- polar orthorhombic ZrO₂ with Ce substituting for 6.25% of the cations, (001)-oriented film at -1% biaxial strain, single Zr₃₀Ce₂O₆₄ special quasirandom structure: HSE06 on r²SCAN+rVV10 geometries (remark: not checked against measurements) computed bandgap (counting any defect levels) 4.0 eV